DFT results

reaction Ti(N(CH3)2)3(Cp)* → Ti(CH3NCH2)(N(CH3)2)2(Cp)* + H* on Si/Ti-terminated C54-TiSi2(131) (axes a < b < c) | harmonic transition-state theory on rev-vdW-DF2 (remark: this method missed its lab check on barriers; an adsorbate's ring lies on the surface, and has nearly left its metal; the barrier may be too low, as DFT didn't follow the whole path) | log10 of the forward rate constant in s⁻¹ at 200 °C: 3.6 | log10 of the forward rate constant in s⁻¹ at 300 °C: 5.1 | log10 of the forward rate constant in s⁻¹ at 400 °C: 6.2
(Ca, Nb):ZrO2, antipolar orthorhombic Pbca, Ca/(all cations) = 3.12%, Nb/(all cations) = 6.25%, no applied stress, one SQS realization with cell contents Zr29Nb2CaO64 | LDA (remark: not checked against measurements) | energy relative to the polar orthorhombic Pca2_1 phase: -13.7 meV per formula unit
N1 V2 (P-31m), point defect Ag_V | RPBE on r2SCAN geometries (remark: not checked against measurements) | Ag impurity formation energy, referenced to bulk Ag and bulk V: 4.14 eV
an O vacancy with added SH near the interface of amorphous SiO2 on amorphous InGaZnO4, 1.3 Å into the amorphous InGaZnO4 from interface 1 | HISS (remark: one site in one model; a lower structure may be missing; the passivant doesn't stay bonded at the defect; includes a wider rearrangement of the stack; not checked against measurements) | binding energy of SH at the defect relative to a free SH radical (positive if bound), same charge +2 before and after: 1.41 eV
amorphous In-Ga-Zn-O (In:Ga:Zn = 3:1:2), O atom (bonded to 3 In and 1 Zn; 3.87 Å from the defect) at an O vacancy holding one H (charge +1; as H on metal; the missing O was bonded to 1 In and 2 Zn; nearest metals Zn at 1.9 Å, Zn at 2.0 Å, In at 2.1 Å, In at 3.3 Å and Ga at 3.4 Å) | r2SCAN (remark: not checked against measurements; a learned potential made the glass; without the cell's charged background, about 0.2 eV higher per unit of positive charge; with the core hole its sign may differ) | initial-state ΔBE(O 1s) vs. the O mean in the defect-free film: -0.36 eV | change in the atom's initial-state O 1s binding energy on introducing the defect: 0.03 eV
alpha-Al2O3, Cl_O-Ga_Al associate, ground-state configuration in each charge state | HSE06 (remark: the supercell may bias an open shell's anisotropy; not checked against measurements) | variation in defect formation energy with Fermi level at the top of the valence band, charge state +2, isotropic volume change of +1.5%: -399 meV | change in defect formation energy at +2% biaxial strain in the (001) plane for charge state +2, with the Fermi level at the VBM: -522 meV | formation energy at -1% strain under [100] uniaxial stress relative to the unstrained crystal, charge state +2, energetically most favourable orientation, Fermi level at the valence band maximum: 154 meV | formation energy at +1% strain under [100] uniaxial stress relative to the unstrained crystal, charge state +2, energetically most favourable orientation, Fermi level at the valence band maximum: -110 meV
non-crystalline HfOF2, reaction HfH2* + 2 F* → Hf vacancy + HfH2F2(g) at a top Hf atom (originally bonded to 6 F), A = 1.39 nm² per surface cell | rev-vdW-DF2//r2SCAN+rVV10 (remark: not checked against measurements; one site of one small amorphous model) | etch product desorption energy: 2.53 eV
InAlP2:Si (space group P-4m2) with Si substituting 6.25% of P, [Si_P] = 1.4×10²¹ cm⁻³, ordered-alloy model without spin-orbit coupling, periodic arrangement of neutral dopant atoms, undoped bulk r2SCAN cell dimensions | r2SCAN (remark: not checked against measurements) | energy of the conduction valley at 0.21 along Γ→Z above the CBM, undoped host: 0.133 eV | change on doping in the energy of the conduction valley at 0.21 of the way from Γ to Z relative to the band edge: 0.009 eV | energy of the conduction valley at R relative to the band edge in the undoped host: 0.264 eV | change on doping in the energy of the conduction valley at R relative to the band edge: 0.015 eV